First-principles data

formula & case & method & ¹⁴N isotropic hyperfine coupling constant [MHz] & ¹⁴N dipolar HFCC A_dip (A∥ = A_iso + 2A_dip) [MHz] & quadrupolar coupling constant CQ for nitrogen-14 [MHz] & ∫(ρ↑ − ρ↓) dV over the atom's Voronoi cell [electrons] \\
\hline
w-AlN & vacancy–magnesium defect pair (Va_N–Mg_Al), charge -1, spin 1/2, about Cs symmetry, nucleus: N with 4 Al at 1.88 to 1.90 Å, 1.9 Å from the atom with the most spin & PBEsol on HSE06 geometries & 24.0 & 2.16 & -0.03 & 0.051 \\
hexagonal GaN & arsenic–arsenic defect pair (As_N–As_N), charge +1, spin 1/2, about Cs symmetry, nucleus: N with 4 Ga at 1.92 to 1.96 Å, 3.32 Å from the atom with the most spin, mean of 2 alike & PBEsol on HSE06 geometries & 9.30 & 2.96 & 0.31 & 0.061 \\